Calculated properties

Ca6 H1 N1 Pb2 (space group Fm3̄m) | DFT-r2SCAN | volume per atom: 24.0 Å³ per atom